formula, symmetry, system, functional, remark, result
intermetallic Zr2PtNi, Pmn2_1, -, SevenNet-l3i5 (machine-learned potential), -, cell volume per atom 18.2 Å^3/atom
FeB-type zirconium monosilicide, -, "(110) surface plane, 8.3 Å thin film", HSE03, -, density of states within about 0.2 eV of the Fermi energy 0.401 states/eV per atom
gold tin arsenide AuSnAs, C2, "(100) surface plane, 16.7 Å thin film", LAK, -, workfunction 4.91 eV
titanium bismuth gallium nitride Ti7BiGa4N4, P-3m1, long dopant–dopant distance, GGA-PBEsol, -, density of states within about 0.4 eV of the Fermi energy 0.485 states/eV per atom; E(pair) − E(isolated defects) 0.015 eV
MgLa2MoO6, R-3, "neutral Mg-on-La antisite, 30-atom cell, from the pure elements", r2SCAN meta-GGA, -, defect formation energy 3.04 eV
lithium rhenium bromide Li2ReBr6, P-31m, "2D slab, 1 layer thick", rVV10, not the ground state, cleavage energy Ecl 0.25 J/m²
Pd2NiF8, C2/m, "(100) surface, 4.5 Å film", LDA+SOC, not the ground state, calculated VBM–CBM gap 0.00 eV
gallium aluminum phosphide GaAl2P3, P31m, "(10-10) surface plane, 5.8 Å thin film", r2SCAN meta-GGA, -, γ_surf 0.93 J/m²
intermetallic Au2AgSn4, R-3m, "gallium-on-tin substitution (Ga_Sn) (4-fold site), dopant: Ga, 25%", GGA-PBEsol, -, density of states within about 0.4 eV of the Fermi energy 0.358 states/eV per atom
Co3Ni3In2, Amm2, -, optPBE-vdW, -, density of states within about 0.4 eV of the Fermi energy 1.298 states/eV per atom; spin polarisation near the Fermi level -58.98 %; maximum site-projected spin moment 1.381 μ_B
ordered Hf0.75Ti0.25Te2, R-3m, "2D slab, 1 layer thick", HSE06+D3(BJ), doubtful, density of states within about 0.2 eV of the Fermi energy 0.145 states/eV per atom
Mg3SSe2, Immm, "(010) surface plane, 10.7 Å thin film", GGA-PBEsol, -, conduction band minimum below the vacuum level 3.16 eV
molybdenum zinc indium fluoride MoZnInF6, P312, "(11-20) surface plane, 5.5 Å thin film", r2SCAN+rVV10, doubtful: it includes the strain energy of another functional's geometry, γ_surf 0.59 J/m²
La2Cu2O5, Pbam, -, GGA-PBEsol, -, density of states within about 0.4 eV of the Fermi energy 0.246 states/eV per atom
BaSrZnAl, R3m, -, GGA-PBEsol, -, lowest optical phonon frequency at Γ (imaginary shown as negative) 54.72 1/cm
MgGa2GeO6, C2/c, -, HSE06 hybrid DFT, -, calculated VBM–CBM gap 4.11 eV